Simulation summary

1. (010) HfO4Sn surface (space group Cmmm, No. 65): r2SCAN E_surf 1.22 J/m²
2. Pt3Te8 (space group P-3m1), (10-11) surface: r2SCAN E_surf 0.32 J/m²
3. Na4TeO5 (space group P-1), (010) surface: r2SCAN E_surf 0.70 J/m²
4. (301) AlLiSiTe4 surface (space group I-4, No. 82): r2SCAN+rVV10 E_surf 0.51 J/m²
5. (10-11) F18Ga3K4Li3Tl2 surface (space group P-3m1, No. 164): r2SCAN E_surf 0.40 J/m²
6. Hf7SnO (space group P3m1), (0001) surface: r2SCAN E_surf 1.40 J/m²
7. MoAlGe (space group F222), (011) surface: r2SCAN E_surf 1.94 J/m²
8. (11-20) InPdTh surface (space group P-62m, No. 189): r2SCAN E_surf 1.38 J/m²
9. (112) B2NiRhW2 surface (space group Pmn2_1, No. 31), without spin polarization: r2SCAN E_surf 2.92 J/m²
10. (010) Al2In2Pd7Pt surface (space group Pmm2, No. 25): r2SCAN+rVV10 E_surf 1.79 J/m²
11. (110) C2KO6Sc surface (space group I-42d, No. 122): r2SCAN E_surf 0.44 J/m²
12. (0001) C2Zr3 surface (space group P-3m1, No. 164): r2SCAN+rVV10 E_surf 1.52 J/m²
13. Li2BaSrP2 (space group P-3m1), (01-12) surface: r2SCAN E_surf 0.72 J/m²
14. (010) Ac2LiNbO6 surface (space group P2_1/c, No. 14): r2SCAN E_surf 0.95 J/m²
15. (10-11) GdH2KN2 surface (space group R-3m, No. 166): r2SCAN E_surf 0.33 J/m²
16. (110) AsB2P surface (space group Pna2_1, No. 33): r2SCAN+rVV10 E_surf 1.68 J/m²
17. (101) La15MoO16S8Se4 surface (space group Pmm2, No. 25): r2SCAN (remark: perhaps lowered by a distortion) E_surf 0.75 J/m²
18. BeWN2 (space group P63mc), (10-13) surface: r2SCAN+rVV10 (remark: may be polar) E_surf 3.27 J/m²
19. (10-1) AlHf2LiN4 surface (space group Pc, No. 7): r2SCAN E_surf 1.67 J/m²
20. CuGaAl (space group F-43m), (331) surface: r2SCAN E_surf 1.29 J/m²
21. (100) HfO6Sr2Ti surface (space group Pc, No. 7): r2SCAN E_surf 1.31 J/m²
22. (110) Br12Hf2SiZr4 surface (space group P-1, No. 2): r2SCAN+rVV10 E_surf 0.25 J/m²
23. (10-11) Ga3Ni4Si surface (space group R3, No. 146), without spin polarization: r2SCAN E_surf 1.50 J/m²
24. (01-12) Os10Sc5Ta3Zr2 surface (space group R3m, No. 160): r2SCAN E_surf 2.91 J/m²
25. (112) Au4Ca2Rb surface (space group Immm, No. 71): r2SCAN E_surf 0.47 J/m²
26. (011) B2FeLu surface (space group Pnma, No. 62): r2SCAN E_surf 2.44 J/m²
27. Gd3Ir (space group Pnma), (111) surface: r2SCAN+rVV10 E_surf 1.20 J/m²
28. Al2SiSe (space group Pna21), (110) surface: r2SCAN (remark: may be polar) E_surf 0.69 J/m²
29. (010) Ag3Au8 surface (space group C2/m, No. 12): r2SCAN E_surf 1.05 J/m²
30. (0001) Hf5S13Sc2 surface (space group R3, No. 146): r2SCAN+rVV10 (remark: may be polar) E_surf 0.40 J/m²
31. (110) Re5WZr3 surface (space group Cmcm, No. 63): r2SCAN E_surf 2.98 J/m²
32. HfGa2Al (space group P4/mmm), (111) surface: r2SCAN E_surf 0.75 J/m²